Calculated properties

crystal; space group; method; remark; ΔH_f [eV per atom]; expt.
tetragonal ZrSiO4; I-4m2, no. 119; SevenNet-l3i5 (machine-learned potential); -; -3.0; ZrSiO4 (phase not stated): formation enthalpy = -2022.1 kJ/mol (298 K)
LiHgSeI; R3m; r²SCAN-L; -; -0.8; -
orthorhombic Pb2SnS3; Pmmn, no. 59; rev-vdW-DF2; -; -0.7; -
quaternary Heusler MnCoNiSn; F-43m; RPA@PBEsol; doubtful: it includes the strain energy of another functional's geometry; -0.2; -